First-principles data

| Formula | Case | Theory | Remark | Net Ru growth per cycle (200 °C) [atoms/nm²] | Net Ru growth per cycle (300 °C) [atoms/nm²] | Net Ru growth per cycle (400 °C) [atoms/nm²] |
|---|---|---|---|---|---|---|
| H2-based thermal ALD of ruthenium from [Ru(η⁶-p-cymene)(η⁴-1,3-cyclohexadiene)] on Ru(10-15) | doses: 10 Pa for 2 s then 100 Pa for 10 s, with 5 s purges, chd: 1,3-cyclohexadiene, cymene: p-cymene | a mean-field microkinetic model on optB88-vdW//rev-vdW-DF2 (worse than guessing on published processes) | this model missed its lab check; every site acts as a step edge in the model; the precursor already loosens a ligand as it lands; the model has no sink for the precursor's carbon, so any that stays limits growth; unlimited, CVD-like growth from an endless supply of gas, with solid C favoured | 52 | 5100 | 2100 |